Within PBE, MgO2Zn (space group No. 160) ((0001) in-plane biaxial strain of +0.8%) is found to have an energy relative to the unstrained cell of 1.239 meV/atom and a mean in-plane stress, positive in tension of 1.972 GPa.
Within vdW-DF-cx, C (space group No. 227) (-3% axial strain in the [001] direction) is found to have an energy relative to the unstrained cell of 16.42 meV/atom and a uniaxial stress, positive in tension of -30.69 GPa.
Within CHGNet 0.3.0 (machine-learned potential), HfSi2Ti (space group No. 26) ((001) in-plane biaxial strain of +1.5%) is found to have an energy relative to the unstrained cell of 2.745 meV/atom and a mean in-plane stress, positive in tension of 1.729 GPa.
Within PBEsol, GeSi5 (space group Pmma) (-2.4% uniaxial strain along [010]) is found to have an energy relative to the unstrained cell of 5.921 meV/atom and a uniaxial stress, positive in tension of -3.866 GPa.
Ba2O6PbZr (space group No. 123) ((110) in-plane biaxial strain of +0.5%) was studied in PBE, where its energy relative to the unstrained cell equals 0.568 meV/atom and its mean in-plane stress, positive in tension equals 1.302 GPa.
Within rev-vdW-DF2, MoSeTe3W (space group No. 156) (+2.25% shear deformation between [11-20] and [1-100]) is found to have an energy relative to the unstrained cell of 2.114 meV/atom and a shear stress of 1.252 GPa.
Within PBE+D4, BN (space group No. 216) (+2% (001) biaxial strain, out-of-plane dimension fixed) is found to have an energy relative to the unstrained cell of 13.41 meV/atom and a mean in-plane stress, positive in tension of 18.04 GPa.
Within Stillinger-Weber (force field), hawleyite (CdS) (+3% [001] uniaxial strain, lateral dimensions fixed) is found to have an energy relative to the unstrained cell of 7.302 meV/atom and a uniaxial stress, positive in tension of 3.091 GPa.
S3Sn2Te (space group No. 46) (+1.5% shear deformation between [100] and [001]) was studied in MACE-MPA-0 (machine-learned potential), where its energy relative to the unstrained cell equals 0.291 meV/atom and its shear stress equals 0.230 GPa.
LiNbO3 (space group C2/m) (-1.6% uniaxial strain along [010]) was studied in PET-OMat-S (machine-learned potential), where its energy relative to the unstrained cell equals 1.600 meV/atom and its uniaxial stress, positive in tension equals -2.376 GPa.
Within r2SCAN, ZnS (space group P63mc) (+0.8% biaxial strain in the (0001) plane) is found to have an energy relative to the unstrained cell of 1.167 meV/atom and a mean in-plane stress, positive in tension of 1.318 GPa.
Within PBEsol, CaBe2Ge2-type As2Pt2Sr ((100) in-plane biaxial strain of -0.8%) (remark: doubtful) is found to have an energy relative to the unstrained cell of 1.276 meV/atom.
Ge3Si (space group No. 115) (-3% (001) biaxial strain, out-of-plane dimension fixed) was studied in Tersoff (force field), where its energy relative to the unstrained cell equals 25.32 meV/atom and its mean in-plane stress, positive in tension equals -6.569 GPa.
Ge2SiSn (space group No. 122) ((001) in-plane biaxial strain of +3%) was studied in PET-OMAD-S (machine-learned potential), where its energy relative to the unstrained cell equals 10.97 meV/atom and its mean in-plane stress, positive in tension equals 2.341 GPa.
Within PBEsol, ZnGeN2 (space group P3m1) (+2.25% biaxial strain in the (0001) plane, other dimensions held) is found to have an energy relative to the unstrained cell of 13.24 meV/atom and a mean in-plane stress, positive in tension of 7.988 GPa.
AsPSnZn (space group No. 24) (+2% (001) biaxial strain, out-of-plane dimension fixed) was studied in PET-MAD-S 1.6 (machine-learned potential), where its energy relative to the unstrained cell equals 8.171 meV/atom and its mean in-plane stress, positive in tension equals 2.596 GPa.
Within MACE-MPA-0 (machine-learned potential), CGeSn2 (space group No. 186) ((0001) in-plane biaxial strain of -1%) is found to have an energy relative to the unstrained cell of 1.308 meV/atom and a mean in-plane stress, positive in tension of -0.944 GPa.
Within PET-OMAD-S+D3(BJ) (machine-learned potential), orthorhombic Ag2O4S (space group No. 70) ((100) in-plane biaxial strain of -2%) is found to have an energy relative to the unstrained cell of 3.010 meV/atom and a mean in-plane stress, positive in tension of -1.851 GPa.
Within MACE-MPA-0 (machine-learned potential), Al2Ir (space group No. 123) ((001) in-plane biaxial strain of +1%) is found to have an energy relative to the unstrained cell of 3.611 meV/atom and a mean in-plane stress, positive in tension of 3.335 GPa.
BC2N (space group Pmm2) (+1.5% uniaxial strain along [010]) was studied in PBE, where its energy relative to the unstrained cell equals 3.411 meV/atom and its uniaxial stress, positive in tension equals 12.42 GPa.
Within rigid-ion Morse (force field), Ba2ZrTiO6 (space group P4/mmm) (+1.5% uniaxial strain along [001]) (remark: doubtful) is found to have an energy relative to the unstrained cell of 2.314 meV/atom and a uniaxial stress, positive in tension of 3.471 GPa.
Ir3La (space group No. 166) ((0001) in-plane biaxial strain of -1.6%) was studied in PBEsol, where its energy relative to the unstrained cell equals 11.73 meV/atom and its mean in-plane stress, positive in tension equals -6.658 GPa.
Within PET-OMat-S+D3(BJ) (machine-learned potential), Ge3N16Si6Sn3 (space group No. 1) ((010) in-plane biaxial strain of -0.75%) is found to have an energy relative to the unstrained cell of 1.463 meV/atom and a mean in-plane stress, positive in tension of -2.543 GPa.
wurtzite BeTe (space group P63mc) (+1.5% uniaxial strain along [11-20]) was studied in PBE+SOC, where its energy relative to the unstrained cell equals 1.939 meV/atom and its uniaxial stress, positive in tension equals 1.831 GPa.